DFT results

Within DFT-r2SCAN, Nb$_5$BaO$_8$ (P4/m, tetragonal) is found to have a width of the clear window above the lowest plasmon of 0.00 eV, a width of the hyperbolic range of photon energy of 0.00 eV, a chroma C* of 1, a lightness L* of 69, a redness a* of 0.00 and a yellowness b* of 1.
MgLi$_2$H$_4$ (I4/mmm, tetragonal) was studied in DFT-r2SCAN, where its change of the mean refractive index with pressure equals 5.87 10⁻³ per GPa, its largest stress-optic coefficient equals 19.81 per TPa, its largest acousto-optic figure of merit for longitudinal sound equals 2.55 10⁻¹⁵ s³/kg and its largest Brillouin figure n⁷p²/ρv equals 276.4 10⁻⁹ m² s/kg.
Cu$_2$KSe$_2$ (I4/mmm, tetragonal) was studied in DFT-PBEsol, where its density equals 5.21 g/cm³ and its states at Fermi level equals 0.50 per eV per atom.
Within r2SCAN+rVV10, Au$_5$Sr (P6/mmm, hexagonal) is found to have a net moment of 0.00 μB/atom.
Within DFT-PBEsol, Zn$_2$SrO$_3$ (Cmc2$_1$, orthorhombic) is found to have a largest longitudinal piezoelectric stress coefficient of 1.31 C/m², a largest longitudinal piezoelectric strain coefficient of 19.1 pC/N, a largest longitudinal piezoelectric voltage coefficient of 129.3 mV m/N, a largest piezoelectric shear coefficient of 27.3 pC/N, a hydrostatic piezoelectric coefficient of 0.1 pC/N and a largest coupling of a longitudinal thickness vibration of 9.2 %.
Within DFT-r2SCAN, Al$_2$LuLi (F-43m, cubic) is found to have a density of 5.46 g/cm³, a cohesive energy of 3.44 eV/atom and a states at Fermi level of 0.318 per eV per atom.
Within r2SCAN+U, HgCo2O4 (P21/m) is found to have an energy of formation of -0.97 eV/atom.
TaBaO$_3$ (Pm-3m, cubic) was studied in DFT-PBEsol, where its net moment equals 0.00 μB/atom.